Computed values

Calculations on the reactant complex of the gas-phase reaction MoO2(acac)2 + SiH3NHSiH3 → MoO2(N(SiH3)2)(acac) + Hacac (singlet; second reactant: a molecular model of an imide bridge; surface modeled: silicon nitride; Hacac: acetylacetone (enol), acac: acetylacetonate) with ωB97X-D3(BJ) yield a Mo-O distance (bond that the reaction breaks) of 2.00 Å, a Mo-O Mayer bond order (bond that the reaction breaks) of 0.92, a H-N distance (bond that the reaction breaks) of 1.02 Å, a H-N Mayer bond order (bond that the reaction breaks) of 0.86, a Mo-N distance (bond that the reaction forms) of 4.45 Å and a Mo-N Mayer bond order (bond that the reaction forms) of 0.00.